Simulation summary

| formula | symmetry | theory | remark | photon energy hν at the 1 per micron onset of direct absorption [eV] | theoretical absorption edge offset above E_g [eV] | photon energy hν at the 10 per micron onset of direct absorption [eV] | optical absorption coefficient for vertical transitions at a wavelength of 589 nm [per μm] | maximum theoretical PV efficiency for a 0.5-micrometer-thick absorber (direct absorption only) [%] |
|---|---|---|---|---|---|---|---|---|
| Na3Ho3HfS8 (sodium holmium hafnium sulfide) | R-3m, No. 166 | r2SCAN shifted to the HSE06 gap | 4f levels left out | 3.23 | 0.36 | 3.82 | 0.00 | 2.9 |
| C10H12N6O2 | P21/c, No. 14 | r2SCAN+rVV10 shifted to the HSE06 gap | - | 4.76 | 0.41 | 4.79 | 0.00 | 0.0 |
| F6KNa2Sb | R3, No. 146 | r2SCAN shifted to the HSE06 gap | - | 5.99 | 0.06 | 6.16 | 0.00 | 0.0 |
| FLa3O8Si2 | C2/c, No. 15 | r2SCAN shifted to the HSE06 gap | - | 6.81 | 0.21 | 7.12 | 0.00 | 0.0 |
| Na2SrThO4 (sodium strontium thorium oxide) | P2/m, No. 10 | r2SCAN shifted to the HSE06 gap | - | 5.16 | 0.32 | 6.02 | 0.00 | 0.0 |
| AlS21Si3Y9 | R3, No. 146 | r2SCAN shifted to the HSE06 gap | - | 3.49 | 0.36 | 3.91 | 0.00 | 1.5 |
| (NH4)2Zn5(HPO3)6·4H2O | P-1, No. 2 | r2SCAN+rVV10 shifted to the HSE06 gap | - | 7.38 | 0.16 | 7.84 | 0.00 | 0.0 |
| GaMgNaO12S3 | R3c, No. 161 | r2SCAN shifted to the HSE06 gap | - | 6.48 | 0.63 | 8.25 | 0.00 | 0.0 |
| Fr2Ga2Sb2O7 | P-3m1 | r2SCAN shifted to the HSE06 gap | - | 4.77 | 0.07 | 4.85 | 0.00 | 0.0 |
| ScAlF6 (scandium aluminum fluoride) | R-3, No. 148 | r2SCAN shifted to the HSE06 gap | - | 9.42 | 0.01 | 9.49 | 0.00 | 0.0 |
| Ba2LaUO6 | R-3 | r2SCAN+U shifted to the HSE06 gap | - | 5.43 | 1.48 | 5.71 | 0.00 | 0.0 |
| Rb2NaHoCl6 (rubidium sodium holmium chloride) | I4/m, No. 87 | r2SCAN+rVV10 shifted to the HSE06 gap | 4f levels left out | 6.89 | 0.10 | 7.05 | 0.00 | 0.0 |
| Ca2CrO6Sb | P21/m, No. 11 | r2SCAN+U shifted to the HSE06 gap | - | 3.96 | 0.54 | 5.08 | 0.00 | 0.3 |
| C15H13N3 | P21, No. 4 | r2SCAN+rVV10 shifted to the HSE06 gap | - | 4.62 | 0.09 | 4.66 | 0.00 | 0.0 |
| Ba3Nb6Si4O26 | P-62m | r2SCAN shifted to the HSE06 gap | - | 4.24 | 0.36 | 4.63 | 0.00 | 0.0 |
| monoclinic BaCO3 | - | r2SCAN shifted to the HSE06 gap | - | 7.23 | 0.95 | 7.87 | 0.00 | 0.0 |
| CaCd3(CO3)4 | R32 | r2SCAN shifted to the HSE06 gap | - | 6.05 | 0.99 | 6.93 | 0.00 | 0.0 |
| monoclinic H2O4PRb | P21/m, No. 11 | r2SCAN shifted to the HSE06 gap | - | 8.52 | 1.45 | 9.16 | 0.00 | 0.0 |
| C14H22O4 | P21, No. 4 | r2SCAN+rVV10 shifted to the HSE06 gap | - | 7.39 | 0.13 | 8.65 | 0.00 | 0.0 |
| C30H24N4O2 | P1, No. 1 | r2SCAN+rVV10 shifted to the HSE06 gap | - | 3.16 | 0.02 | 3.16 | 0.00 | 2.0 |
| NdAlH6 (neodymium aluminum hydride) | R-3m, No. 166 | r2SCAN shifted to the HSE06 gap | 4f levels left out | 3.78 | 0.77 | 4.05 | 0.00 | 0.2 |
| BrInO | Pmmn, No. 59 | r2SCAN+rVV10 shifted to the HSE06 gap | - | 3.57 | 0.25 | 4.53 | 0.00 | 0.9 |
| SrNb2V2O11 (strontium niobium vanadium oxide) | Cm, No. 8 | r2SCAN shifted to the HSE06 gap | - | 3.96 | 0.26 | 4.39 | 0.00 | 0.2 |
| FrMgFeF6 | Imma | r2SCAN+U shifted to the HSE06 gap | - | 5.58 | 0.42 | 5.71 | 0.00 | 0.0 |
| Ba6Sc2W3O18 (barium scandium tungsten oxide) | R-3m, No. 166 | r2SCAN shifted to the HSE06 gap | - | 4.26 | 0.14 | 4.76 | 0.00 | 0.0 |
| C5H11N3S | P21/c, No. 14 | r2SCAN+rVV10 shifted to the HSE06 gap | - | 4.14 | 0.14 | 4.45 | 0.00 | 0.0 |
| AlNbO4 | P2/c | r2SCAN shifted to the HSE06 gap | - | 4.92 | 0.16 | 5.16 | 0.00 | 0.0 |
| AgC5O3NH4S | C2, No. 5 | r2SCAN+rVV10 shifted to the HSE06 gap | - | 3.77 | 0.04 | 4.87 | 0.00 | 0.3 |
| Cs2Ti5O11 (cesium titanium oxide) | C2/m, No. 12 | r2SCAN shifted to the HSE06 gap | - | 4.70 | 0.05 | 5.18 | 0.00 | 0.0 |
| CsAgCdBr4 (cesium silver cadmium bromide) | P21/m, No. 11 | r2SCAN+rVV10 shifted to the HSE06 gap | - | 3.88 | 0.57 | 4.59 | 0.00 | 0.2 |
| Al2Si2O5(OH)4 | Cc | r2SCAN+rVV10 shifted to the HSE06 gap | - | 7.36 | 0.20 | 9.19 | 0.00 | 0.0 |
| C10H17N3O5 | P-1, No. 2 | r2SCAN+rVV10 shifted to the HSE06 gap | - | 4.67 | 0.03 | 4.85 | 0.00 | 0.0 |